Formula  Symmetry  Case  Method  Remark  Result
clean TiN(100) surface  -  surface Ti atom (bonded to 5 N, and to 2 C of the adsorbate; 0.1 Å below the adsorbate-free surface's top heavy atom) beside intact adsorbed C2H4, adsorbate coverage of 0.86 per nm²  PBEsol ΔSCF on r2SCAN+rVV10 geometries  its lab check passed, but had no case like this; its calibration, in a metal, may not carry over  Ti 2p3/2 core-level binding energy relative to E<sub>F</sub> (calibrated against one experimental peak) 454.81 eV
reaction MoF5(g) + 5/2 H2(g) → Mo(s) + 5 HF(g)  -  -  RPBE//rev-vdW-DF2  this method missed its lab check, putting depositions too far uphill  reaction energy from total electronic energies 0.67 eV; thermodynamic driving force as ΔG of reaction at 200 °C, each gas at 1 bar 0.04 eV; thermodynamic driving force as ΔG of reaction at 300 °C, each gas at 1 bar -0.16 eV; thermodynamic driving force as ΔG of reaction at 400 °C, each gas at 1 bar -0.36 eV
clean Cu(111) surface  -  full inhibitor layer of HCOOH (bound by HCOOH → CHO2* + ½ H2), inhibitor coverage 6.7 nm⁻² (molecules), 1.48 nm² cell  RPBE//r2SCAN+rVV10  r2SCAN+rVV10 missed its lab check on layers' densities and losses  mean reaction energy, ΔE<sub>rxn</sub>, per molecule 0.38 eV; ΔE<sub>rxn</sub> for re-adsorbing the most weakly bound molecule 0.70 eV
low-density a-InGaZnO<sub>4</sub> (ρ = 5.53 g/cm³)  -  O atom (bonded to 2 In, 1 Ga and 1 Zn; 3.28 Å from the defect) at an O vacancy (charge 0; the missing O was bonded to 2 In and 2 Ga; nearest metals Ga at 1.7 Å, In at 1.8 Å, In at 2.4 Å, Ga at 2.5 Å and In at 3.3 Å)  LAK on r2SCAN geometries  such values missed their lab check; a learned potential made the glass  ¹⁷O NMR quadrupolar coupling parameter C_Q 3.41 MHz
cubic magnesium oxide  Fm-3m  (v<sub>Mg</sub>–Na<sub>Mg</sub>) defect complex, energetically preferred configuration in each charge state  r²SCAN  one charge would lose its carrier to a band; not checked against measurements  donor level (1+/0) above E<sub>v</sub> -0.09 eV; d(E<sub>T</sub> − E<sub>V</sub>)/dp, +1/0 level -2 meV/GPa; ∂(E<sub>CBM</sub> − ε(+1/0))/∂P 64 meV/GPa
H at an O vacancy site in amorphous Ga Zn oxide with Ga and Zn in the atomic ratio 2:1  -  charge 0, H coordinated by Ga at 1.69 Å and Zn at 1.83 Å, nearest-neighbour O of H at 2.58 Å  r²SCAN  a learned potential made the glass  Bader charge on H -0.43 e
H2 adsorbed on Ru(10-15)  -  -  detailed balance with unit sticking on r2SCAN+rVV10//rev-vdW-DF2  the same calculation in rev-vdW-DF2 missed its lab check on binding energies  log₁₀ of the desorption rate coefficient in s⁻¹ at 200 °C 6.3; log₁₀ of the desorption rate coefficient in s⁻¹ at 300 °C 7.6; log₁₀ of the desorption rate coefficient in s⁻¹ at 400 °C 8.5
gaseous AlH3(SMe2)  -  name: (dimethyl sulfide)trihydridoaluminium  binary-encounter-Bethe (BEB) theory on Hartree-Fock orbitals with an ωB97M-V threshold  not checked against measurements  total ionisation cross section σ<sub>ion</sub> for 10 eV electrons 0.00754 Å²; total ionisation cross section σ<sub>ion</sub> for 12 eV electrons 0.985 Å²; total ionisation cross section σ<sub>ion</sub> for 15 eV electrons 2.71 Å²; total ionisation cross section σ<sub>ion</sub> for 20 eV electrons 5.97 Å²; total ionisation cross section σ<sub>ion</sub> for 30 eV electrons 10.3 Å²; total ionisation cross section σ<sub>ion</sub> for 50 eV electrons 13.4 Å²
gas-phase reaction [Al(iBu)3]2 → 2 Al(iBu)3  -  -  a collision-limit estimate on r2SCAN-D4//PBE0-D3(BJ)  not checked against measurements  upper-limit estimate of log10(k<sub>∞</sub> / s⁻¹) at T = 200 °C 12.8
a-GaZnO (Ga:Zn = 1:2)  -  O atom (bonded to 1 Ga and 2 Zn at 1.80 to 1.94 Å) (the higher in coupling of 2 such), melt-quench model no. 2, without defects  r²SCAN  such values missed their lab check; a learned potential made the glass  ¹⁷O NMR quadrupolar coupling parameter C_Q 5.29 MHz; asymmetry η<sub>Q</sub> of the quadrupole coupling tensor 0.30
layered hexagonal GaN doped with 8.33 cat% La, held flat  -  wz (0001) in-plane lattice, ε<sub>∥</sub> = +2%, 1 SQS, Ga<sub>44</sub>La<sub>4</sub>N<sub>48</sub>  LDA  not checked against measurements  unit-cell parameter a 3.287 Å; c-axis lattice parameter 4.948 Å
the gas-phase reaction SnI4 + NH3 → SnI3(NH2) + HI  -  -  PBE0-D3(BJ)  not checked against measurements  reaction enthalpy at 298 K 106.6 kJ mol⁻¹; reaction entropy change at 298 K, 1 bar 30 J/(mol K)
gaseous IrH(SiHCl2)Cl(CO)2  -  -  ωB97X-D3(BJ)  -  molecular dipole moment 2.69 D
reaction Ta(N(CH3)2)4(NH2)* + H* → Ta(N(CH3)2)3(NH2)* + HN(CH3)2* on N-terminated ε-TaN(10-11)  -  -  harmonic transition-state theory on r2SCAN+rVV10//rev-vdW-DF2  the same calculation in rev-vdW-DF2 missed its lab check on barriers; a much lower path may exist  200 °C forward rate constant per site at unit coverages, log10(k/s⁻¹) -19.0; 300 °C forward rate constant per site at unit coverages, log10(k/s⁻¹) -13.4; 400 °C forward rate constant per site at unit coverages, log10(k/s⁻¹) -9.4; log10 of the reverse rate constant in s⁻¹ at 300 °C, per site at unit coverages -24.6
Si(001)-(2×1) slab with the remaining surface sites passivated by hydrogen  -  band of the antisymmetric deformation of SiH3 bonded to Ge (2 modes per cell) at the reacting site after the step SiH3Cl(g) → SiH3* + Cl* (at neighbouring atoms of two dimers in one row (bare Ge and bare Ge)), computational cell 2.4 nm² in area  GGA-PBEsol  the product may have lower forms  intensity-weighted centroid of the harmonic frequencies 883 1/cm
gas-phase reaction Mo(cyclo[CH2CHCHCHCHCHCH])(CO)2 + SiH3NHSiH3 → MoH(cyclo[CH2CHCHCHCHCHCH])(N(SiH3)2)(CO)2  -  second reactant: a molecular model of an imide bridge; surface modeled: silicon nitride  transition-state theory with Eckart tunneling on PBE0-D3(BJ)//ωB97X-D3(BJ)  not checked against measurements  log₁₀ of the second-order rate constant (cm³ molecule⁻¹ s⁻¹) in the infinite-pressure limit at 100 °C -15.3; log₁₀ of the second-order rate constant (cm³ molecule⁻¹ s⁻¹) in the infinite-pressure limit at 200 °C -15.4; log₁₀ of the second-order rate constant (cm³ molecule⁻¹ s⁻¹) in the infinite-pressure limit at 300 °C -15.5; log₁₀ of the second-order rate constant (cm³ molecule⁻¹ s⁻¹) in the infinite-pressure limit at 400 °C -15.5
bare W(110)  -  bis(cyclopentadienyl)dihydridomolybdenum adsorbed on a full inhibitor layer of aniline (bound by aniline → C6H6N* + ½ H2; 2.0 per nm²), 1.48 nm² cell, gas at 10 Pa  transition-state theory on optB88-vdW//r2SCAN+rVV10  not checked against measurements; with estimated vibrations  log10 θ<sub>eq</sub> of the intact molecule at 250 °C, neglecting reactions -0.8
surface reaction SiCl<sub>3</sub>N(C(CH<sub>3</sub>)(NCH<sub>3</sub>))(CH<sub>3</sub>)(ads) → SiCl<sub>2</sub>N(C(CH<sub>3</sub>)(NCH<sub>3</sub>))(CH<sub>3</sub>)(ads) + Cl(ads) on RhSi(011) (MnP structure, Si termination, b < a < c)  -  -  r2SCAN+rVV10//rev-vdW-DF2  not checked against measurements; a lower, chelated state may have been missed  ΔE<sub>rxn</sub> (species adsorbed separately) -1.83 eV
rock salt GaN with Mg on 33.3% of the cation sites and Nb on 16.7% of the cation sites  -  stress-free, one quasi-random Ga24Mg16Nb8N48 cell  r2SCAN+rVV10  -  effective coordination number of N 5.6; average first-shell bond length of N 2.132 Å
gas-phase ion-pair formation e⁻ + i-Si4H10 → SiH(SiH3)2⁻ + SiH3⁺ + e⁻  -  -  r2SCAN-D4//ωB97X-D3(BJ)  not checked against measurements  thermodynamic energy threshold E<sub>thr</sub> at 0 K 9.20 eV
gas-phase oxygen atom transfer reaction MoO<sub>3</sub> + CO → MoO<sub>2</sub> + CO<sub>2</sub>  -  -  ωB97M-V//ωB97X-D3(BJ)  -  singlet-path transmission coefficient κ (Eckart tunneling, highest TS, 100 °C) 1; singlet-path transmission coefficient κ (Eckart tunneling, highest TS, 200 °C) 1; singlet-path transmission coefficient κ (Eckart tunneling, highest TS, 300 °C) 1; singlet-path transmission coefficient κ (Eckart tunneling, highest TS, 400 °C) 1
near-interface N DB (backed by 2 Si) in the SiO<sub>2</sub>/Si<sub>3</sub>N<sub>4</sub> stack  -  at a depth of 6.0 Å in amorphous Si<sub>3</sub>N<sub>4</sub> from interface 2  HSE  one site in one model  net spin magnetic moment in charge state +1 0.00 μ_B; N–N bond length, the shortest bond of the N atom, in charge state +1 1.532 Å; q<sub>IAO</sub>(N), charge state +1 -0.73 e
O<sub>2</sub> adsorbed on amine-functionalized monoclinic HfO<sub>2</sub>(001) with bridging NH<sub>2</sub> and bridging OH at 3.8 and 3.8 per nm², respectively  -  associative (non-dissociative) adsorption at 0.95 nm⁻²  RPBE-D3//r2SCAN+rVV10  not checked against measurements; the surface is metastable, as it has a lower form  E<sub>slab</sub>+ads − E<sub>slab</sub> − E<sub>ads</sub>,free -0.10 eV
a-SiO<sub>2</sub> slab with 4.1 surface OH per nm²  -  RuO4 adsorbed, 1.45 nm² of surface per supercell  r2SCAN+rVV10  one patch of a glass that a learned potential made; the slab has a lower form  shortest Ru–O distance between the molecule and the surface (Ru in the molecule, O in the surface) 3.24 Å; net QTAIM (Bader) charge of the adsorbed species -0.02 e
a-InZnO (In:Zn = 1:3)  -  Zn atom (bonded to 4 O; 3.09 Å from the defect) at an O vacancy holding one H (charge -1; as H on metal; the missing O was bonded to 1 In and 3 Zn; nearest metals In at 1.4 Å, Zn at 1.8 Å, Zn at 2.1 Å, Zn at 2.7 Å and Zn at 3.3 Å)  r²SCAN  not checked against measurements; a learned potential made the glass; it may ionize in a larger cell; metals trap two of the electrons, and in HSE06 such forms are almost never as stable as charge +1; without the cell's charged background, about 0.2 eV higher per unit of positive charge; with the core hole its sign may differ  initial-state Zn 1s core-level shift (CLS) from the mean Zn binding energy in the defect-free film -0.40 eV; change in the atom's initial-state Zn 1s binding energy on introducing the defect -0.34 eV
amorphous SiO<sub>2</sub> network averaging 1/6 OH group per Si atom (model stoichiometry Si<sub>36</sub>O<sub>75</sub>H<sub>6</sub>)  -  reaction Si-OH + H2 → Si-H + H2O of one molecule with one Si-OH bond, at one 1.62 Å bond selected for a low transition-state energy, attacked Si coordinated by 4 O, leaving O by 1 H and 1 Si, Si–O–H angle 114°  rev-vdW-DF2 on r2SCAN+rVV10 geometries  barely checked against measurements; the glass is a bond-switching model; probably about 0.2 eV too low, to judge by coupled cluster on molecules; the highest of 2 saddles  ΔE‡ (relative to the separated gas molecule and glass) 2.11 eV; energy barrier relative to the most stable pre-reaction complex at the bond 2.23 eV
4H-silicon carbide  P6<sub>3</sub>mc  (O<sub>C</sub>–C<sub>Si</sub>) defect complex, energetically preferred configuration in each charge state  HSE  not checked against measurements  relaxation volume in charge state +1 with the Fermi level at the valence band maximum -8.0 Å3; Ω<sub>rel</sub> for q = +1 with E<sub>F</sub> at the conduction-band minimum -7.7 Å3; biaxial strain coefficient of the formation energy ((001) plane, tensile strain positive) in charge state +1, Fermi energy at the valence-band maximum 96 meV/%; strain derivative of the defect formation energy for uniaxial stress along [100] (tensile strain positive), charge state +1, E<sub>F</sub> at the VBM, minimum over defect orientations -24 meV/%; max ∂E<sub>form</sub>/∂ε for [100] uniaxial stress, tension positive, maximum taken over orientations, charge state q = +1, ε<sub>F</sub> = VBM 162 meV/%
wurtzite Al0.67Sc0.33N with Ga on 16.7% of the cation sites  -  (0001) film at +2% biaxial strain, one quasi-random Al24Sc16Ga8N48 cell, uniform polarization reversal through the layered hexagonal structure  r2SCAN+rVV10  -  ferroelectric polarization P<sub>s</sub> along c, half of the total reversal 2P_s 98.8 μC/cm2; average displacement of the anions with respect to the cations 0.940 Å; average dynamical charge per anion along the switching path -3.11 e
tetragonal molybdenum disilicide  I4/mmm  Ag diffusing by the vacancy mechanism, substitutional on the Mo site, paired with V_Mo  optB86b-vdW on r2SCAN geometries  not checked against measurements; may not be converged with the cell's size  solute–vacancy binding enthalpy at 0 K (positive when the pair is bound) 0.32 eV
C2 adsorbed on the (111) face of NiSi terminated by both nickel and silicon and already bearing 13.0 silicon adatoms per square nanometer  -  slab area 1.16 × 10⁻¹⁴ cm² per cell  rev-vdW-DF2  this method missed its lab check on clean surfaces; the surface itself rearranges  formation energy ΔE<sub>f</sub> with respect to gaseous CH<sub>4</sub> and H<sub>2</sub> 4.21 eV; adsorption energy penalty vs. the clean surface (positive = weaker binding) 0.63 eV
S + Te system (two neutral atoms in free space)  -  head-on approach along the lowest potential curve found, at the stated c.m. energy  scalar-relativistic LDA  not checked against measurements  internuclear separation at closest approach for E = 1 eV 1.729 Å; internuclear separation at closest approach for E = 3 eV 1.677 Å; internuclear separation at closest approach for E = 10 eV 1.553 Å; internuclear separation at closest approach for E = 30 eV 1.364 Å; internuclear separation at closest approach for E = 100 eV 1.084 Å; internuclear separation at closest approach for E = 300 eV 0.820 Å
orthorhombic titanium disilicide  Fddd  Mo<sub>Si</sub> defect  optB86b-vdW on r2SCAN geometries  not checked against measurements  Mo impurity formation energy, referenced to bulk Mo and bulk Si 1.67 eV